Formula; Space group; Case; Method; Remark; Result
beta-Si3N4; -; interstitial hydrogen (H_i), spin-polarized, total moment 1 μB at charge state 0 and 0 μB at charge state -1, not the lowest-energy structure but a metastable one at charge state 0; HISS; "one charge is never the lowest (negative U); such barriers missed their lab check, and real ones can be far lower"; "classical capture barrier from the configuration-coordinate curves (electron capture at charge 0) 0.84 eV; Marcus capture barrier (electron capture at charge 0) 0.78 eV; Marcus capture barrier (hole capture at charge -1) 0.04 eV"
face-centered cubic Rh; -; Va_Rh-mediated Sn_Rh diffusion, path: the lowest for long-range travel; RPBE; the same calculation in PBEsol missed its lab check; "migration volume (positive if pressure raises the barrier) 3.2 Å³; slope of the migration barrier with tensile biaxial strain in the (111) plane (minimum over orientations) -86 meV/%; slope of the migration barrier with tensile biaxial strain in the (111) plane (maximum over orientations) -56 meV/%; slope of the migration barrier with tensile strain under uniaxial stress along [100] (minimum over orientations) -124 meV/%; slope of the migration barrier with tensile strain under uniaxial stress along [100] (maximum over orientations) 47 meV/%"
partially F-substituted Si(111):Cl (one Cl per top Si atom, 5.2 Cl nm⁻² exchanged for F); -; reaction Cl(surface) + HF(g) → F(surface) + HCl(g), 1.15 nm^2 surface supercell; RPBE//r2SCAN+rVV10; r2SCAN+rVV10 missed its lab check on metals; "mean reaction energy (from zero up to this coverage) -0.30 eV; mean reaction energy (from 2.6 per nm² up to this coverage) -0.27 eV"
hydroxylated α-cristobalite SiO2(101) (single silanols, 4.9 OH/nm²); -; "C atom (in C9H23HfN3; bonded to 3 H and C; one of 3 alike) of the adsorbed product of the step O-Hf(NEtMe)3* + H → O-Hf(NEtMe)2(NMeCHMe)* + H2 (earlier: Hf(NEtMe)4 binds at O-H and loses NEtMe as HNEtMe), areal coverage of 0.61 per square nanometer"; r2SCAN ΔSCF on r2SCAN+rVV10 geometries; "not checked against measurements; the product may have lower forms"; "core-level C 1s binding-energy shift (relative to C bonded to 3 H and C in gaseous Hf(NEtMe)4) -0.04 eV; initial-state part of the C 1s shift (relative to C bonded to 3 H and C in gaseous Hf(NEtMe)4) 0.46 eV; final-state (screening) part of the C 1s shift (relative to C bonded to 3 H and C in gaseous Hf(NEtMe)4) -0.50 eV"
bare (0001) face of ruthenium; -; "reaction HfI4 → HfI3* + I* at a full inhibitor layer of ethanol (bound by EtOH → C2H5O* + ½ H2; 5.7 per nm²), less one molecule per cell,, simulation cell cross-section 1.57 nm²"; optB88-vdW//r2SCAN+rVV10; "not checked against measurements; the inhibitors move aside, over an unknown barrier; the top may be a constrained point on the way into the layer"; "transition-state energy (relative to the separated reactants) -0.65 eV; shift of the transition-state energy by the inhibitor (inhibited less uninhibited surface, each at its best site) 3.99 eV"
the reaction CCH2CH2CCCH2CHC* → CCH2CH2C* + CCH2CHC* on Ir(211) precovered with 3.7 O per nm²; -; 1.09 nm² cell; rev-vdW-DF2; "not checked against measurements; the layer rearranges into a higher form than its reference, and a lower one may exist"; reaction energy (each species adsorbed separately) -0.53 eV
non-crystalline InGaZnO4 formed by cooling at 270 kelvin per picosecond; -; "O atom (bonded to 1 In and 2 Ga; 3.95 Å from the defect) at an O vacancy (charge +2; the missing O was bonded to 2 In and 2 Zn; nearest metals Zn at 1.6 Å, Zn at 1.9 Å, In at 2.5 Å, In at 2.6 Å and Ga at 3.0 Å)"; DFT-r2SCAN; "such values missed their lab check; a learned potential made the glass; includes a lasting rearrangement of the glass"; "quadrupole coupling C_Q of ¹⁷O 3.95 MHz; field-gradient asymmetry η 0.82"
amorphous InGaO_x (In/Ga = 3/1); -; "Ga atom (bonded to 4 O; 2.75 Å from the defect) at interstitial H (charge -1; as H on metal; nearest metals In at 1.9 Å, In at 2.0 Å, Ga at 2.8 Å, Ga at 3.2 Å and In at 3.4 Å)"; DFT-r2SCAN; "not checked against measurements; a learned potential made the glass; usually not the lowest form at this charge; without the cell's charged background, about 0.2 eV higher per unit of positive charge; with the core hole its sign may differ"; "initial-state Ga 1s binding-energy shift (relative to its element's mean in the defect-free film) -0.03 eV; initial-state Ga 1s binding-energy shift (relative to the same atom without the defect) -0.06 eV"
Ni(CH3N(CH3)CH2CHN(CH3)CH3)Cl2 adsorbed on Ni-terminated δ-Ni2Si(100) (axes b < a < c); -; -; optB88-vdW//rev-vdW-DF2; "the same calculation in rev-vdW-DF2 missed its lab check; some starts fell apart, so it may be short-lived"; formation energy (against Ni(s), CH4(g), NH3(g), HCl(g) and H2(g)) 1.71 eV
wurtzite AlN; P63mc, No. 186; complex of the nitrogen self-interstitial and the nitrogen self-interstitial (N_i–N_i), q = 0; DFT-r2SCAN; such values missed their lab check, which had only other elements; initial-state Al 2p binding-energy shift from the perfect crystal (one atom 4.1 Å from the defect's centre) -0.45 eV
surface reaction Al(CH3CH(CH2)CH3)3Br(ads) + TiBr3(ads) → Al(CH3CH(CH2)CH3)2Br(ads) + Ti(CH3CH(CH2)CH3)Br3(ads) on Al3Ti(110) with Al termination; -; -; harmonic transition-state theory on optB88-vdW//rev-vdW-DF2; "the same calculation in rev-vdW-DF2 missed its lab check on barriers; the program warned about an electronic state"; "log10 of the forward rate constant in s⁻¹ (200 °C, per site at unit coverages) 5.3; log10 of the forward rate constant in s⁻¹ (300 °C, per site at unit coverages) 6.4; log10 of the forward rate constant in s⁻¹ (400 °C, per site at unit coverages) 7.3"
C2H4 on Si-terminated C54-TiSi2(111); -; -; detailed balance with unit sticking on optB88-vdW//rev-vdW-DF2; the same calculation in rev-vdW-DF2 missed its lab check on binding energies; "log10 of the desorption rate constant in s⁻¹ (200 °C) 9.3; log10 of the desorption rate constant in s⁻¹ (300 °C) 10.6; log10 of the desorption rate constant in s⁻¹ (400 °C) 11.5"
gas-phase dissociative electron attachment e⁻ + TeH(NMe2) → Te(NMe2)⁻ + H; -; -; ωB97M-V//ωB97X-D3(BJ); not checked against measurements; thermochemical threshold energy at 0 K 0.90 eV
Si at the Σ5 (210)[001] symmetric tilt grain boundary in bcc Mo; -; one solute atom per 0.89 nm²; DFT-r2SCAN; this method missed its lab check; segregation energy from a substitutional site in bulk Mo (negative if bound) (most stable site) -1.40 eV
As dangling bond (backed by one Al, one Ga and one In) with added Cl near the interface of Al2O3 on As-terminated In0.5Ga0.5As(001); -; interface 2: In0.5Ga0.5As(001)/Al2O3, lower In0.5Ga0.5As face, As termination, 0.8 Å into In0.5Ga0.5As; DFT-r2SCAN; "one site in one model; the carrier is trapped on other atoms nearby; the site was built around H, so may be tight; a lower structure may be missing; a nearby site is lower; a lower state of another sort isn't counted; not checked against measurements"; binding energy (positive if bound) relative to a free Cl atom (charge 0 before and after) 2.43 eV
isolated Cu adatom on Ta(110) with 0.25 ML of Cu substituted into the surface layer; -; -; transition-state theory on PBEsol with r2SCAN+rVV10's prefactor; "not checked against measurements; the added element's arrangement is assumed"; "rate per path of hopping in the easiest direction (25 °C) 2900 s⁻¹; rate per path of hopping in the easiest direction (100 °C) 180000 s⁻¹; rate per path of hopping in the easiest direction (250 °C) 2.1e+07 s⁻¹; rate per path of hopping in the easiest direction (400 °C) 2.8e+08 s⁻¹"